DFT results

Within DFT (r2SCAN), YAsV2O8 [I-4m2, No. 119] is found to have a density ρ of 4.297 g/cc, an average nearest-neighbour interatomic distance of 1.796 Å, a unit cell dimension a of 6.989 Å, a unit cell dimension c of 6.229 Å and a mean distance d_avg of the 8 nearest atoms from the As site of 2.296 Å. BaSr5Se2Te4 [C2/m, No. 12] was studied in DFT (r2SCAN), where its cell volume per atom equals 36 A^3/atom. Within DFT (r2SCAN), Au5Cu intermetallic [P4/mmm, No. 123] is found to have a unit cell dimension a of 2.881 Å, a unit cell dimension c of 11.95 Å, a density ρ of 17.55 g/cc and an average nearest-neighbour interatomic distance of 2.780 Å. Within rev-vdW-DF2, Se [R-3] (remark: doubtful) is found to have an average nearest-neighbour interatomic distance of 2.409 Å, a unit cell dimension c of 4.598 Å and a d_min(Se–any atom) of 2.409 Å. In the lab, it shows a = 11.36, c = 4.43 Å (rhombohedral). Within DFT (PBEsol), lithium silver oxide (LiAg3O2) [Amm2, No. 38] is found to have an ω_max(Γ) of the simulation cell of 624.4 cm⁻¹. Ta5MoCN5 [P3m1] was studied in BEEF-vdW, where its cell volume per atom equals 11 A^3/atom. copper aluminum selenide (CuAlSe2) [P4_2/m, No. 84] ((001) plane strained biaxially by +1.5%) was studied in SOGGA, where its computed energy band gap equals 2.1 eV. In the lab, unstrained CuAlSe2 (I-42d) shows a band gap of 2.7 eV. FeCoGa2 [C2/m] was studied in DFT (r2SCAN) (remark: doubtful), where its magnetic moment per atom equals 0.2 μB per atom. Within DFT (LDA), ReSSe [P3m1, No. 156] is found to have an electronic DOS in a window of about ±0.4 eV centered on the Fermi energy of 0.907 states/eV per atom. PoAlGaS4 [I-4, No. 82] was studied in optB88-vdW, where its cell volume per atom equals 24 A^3/atom. barium silicide (BaSi2) [P6/mmm, No. 191] was studied in BEEF-vdW, where its computed energy band gap equals 0.0 eV. As measured, BaSi2 (orthorhombic, BaSi2 type, Pnma) has a band gap of 1.3 eV (300 K, indirect; one of two listed values). Within hybrid DFT (HSE06), CaLa2Zn intermetallic [P4/mmm, No. 123] ((100) plane strained biaxially by +0.8%) is found to have an electronic DOS in a window of about ±0.2 eV centered on the Fermi energy of 0.673 states/eV per atom, an average electron speed at the Fermi level of 3.108 10⁵ m/s, an energy relative to the unstrained structure of 0.787 meV/atom and a mean in-plane stress (negative in compression) of 0.390 GPa.